Computed values

[B2GP-PLYP-D3(BJ)//ωB97X-D3(BJ)] the gas-phase ion-pair formation e⁻ + ZnEtBr → ZnBr⁻ + C2H5⁺ + e⁻ (remark: not checked against measurements): reaction threshold energy from thermochemistry at 0 K = 8.74 eV
[r²SCAN] a-In–Ga–Zn–O with cation ratio In:Ga:Zn = 2:2:1, In atom (bonded to 5 O; 3.25 Å from the defect) at interstitial H (charge -1; as a hydroxyl; nearest metals Ga at 2.3 Å, In at 2.7 Å, Ga at 2.9 Å, In at 2.9 Å and Ga at 2.9 Å) (remark: not checked against measurements; a learned potential made the glass; metals trap two of the electrons, and in HSE06 such forms are almost never as stable as charge +1; without the cell's charged background, about 0.2 eV higher per unit of positive charge; with the core hole its sign may differ): initial-state In 1s binding energy relative to the average for indium in the defect-free film = 0.12 eV, initial-state indium 1s core-electron binding energy minus that of the same atom without the defect = -0.04 eV
[ωB97M-V//ωB97X-D3(BJ)] gas-phase dissociation GaMe(OMe)2⁻ → GaMe(OMe) + OCH3⁻ (remark: not checked against measurements): energy change on dissociation at 0 K = 2.62 eV
[HSE] ferroelectric orthorhombic hafnium oxide, manganese hopping between interstitial positions, path: the lowest for long-range travel along one line, charge 0 (remark: a change of spin could lower the barrier; a rival form or path lies close; the supercell may bias an open shell's anisotropy; not checked against measurements): lowest principal component of the activation elastic dipole tensor, transition state minus the orientation average of the ground state (positive if the crystal expands) = -2.2 eV, middle eigenvalue of ΔP = P_saddle − ⟨P_ground state⟩, with ⟨ ⟩ the average over orientations (positive for lattice expansion) = 10.2 eV, largest eigenvalue of ΔPij = Pij(saddle) − ⟨Pij(ground state)⟩ averaged over orientations (positive for lattice expansion) = 19.9 eV
[r²SCAN+rVV10] (101) surface of tetragonal (P42/nmc) ZrO2, indexed on the primitive cell, with water at a chemical potential of -1.0 eV from a free molecule's energy at 0 K, lowest termination found (remark: not checked against measurements): water coverage = 6.6 H2O per nm²
[transition-state theory on optB88-vdW//r²SCAN+rVV10 (no better than guessing on published processes)] pristine Mo(110) compared with an amorphous Si3N4 surface carrying 4.3 NH2 and 4.3 NH groups per nm², initial uptake of MoCl5 after the inhibitor butanal (100 Pa; a layer with a one-molecule gap in each cell wherever it stays), precursor at 10 Pa (remark: r2SCAN+rVV10 missed its lab check on sticking probabilities; first steps on ideal surfaces, not a film's selectivity; one patch of a glass that a learned potential made; the limits are for a further step that takes 1 s or no time; the slab has a lower form; this approach missed its lab check on selectivity; uptake on Mo(110) is rough; uptake on Si3N4 may be too high): lower bound on the orders of magnitude by which uptake is faster on Mo(110) than on Si3N4 at 250 °C = -2.9, lower bound on the orders of magnitude by which uptake is faster on Mo(110) than on Si3N4 at 400 °C = -4.0, lower bound on the orders of magnitude by which uptake is faster on Mo(110) than on Si3N4 at 550 °C = -4.9, upper limit of log10 of the uptake rate on Mo(110) over that on Si3N4 at 250 °C = 0.0, upper limit of log10 of the uptake rate on Mo(110) over that on Si3N4 at 400 °C = 0.0, upper limit of log10 of the uptake rate on Mo(110) over that on Si3N4 at 550 °C = 0.4
[a collision-limit estimate on r²SCAN-D4//PBE0-D3(BJ)] gas-phase reaction HfBr(OMe)3 → Hf(OMe)3 + Br (remark: not checked against measurements): upper limit of log10 k∞ (k∞ in s⁻¹) at 200 °C = -30.8, upper limit of log10 k∞ (k∞ in s⁻¹) at 300 °C = -22.1, upper limit of log10 k∞ (k∞ in s⁻¹) at 400 °C = -16.0
[r²SCAN] Pca21-phase HfO2 with aluminum on 6.25% of its cation sites, 1.56% of its O sites vacant to compensate and a further 3.12% vacant without compensation, stress-free, one quasi-random Hf30Al2O61 cell, single domain, axis 1 the long one and 3 along the polarization as counted from fluorite (remark: not checked against measurements): d33 piezoelectric coefficient = -1.5 pm/V, d31 piezoelectric coefficient = -2.6 pm/V, d32 piezoelectric coefficient = -1.2 pm/V, d15 piezoelectric coefficient = -2.8 pm/V, d24 piezoelectric coefficient = 10.3 pm/V, effective thin-film piezoelectric constant d33,f, clamped in plane, along c = -2.68 pm/V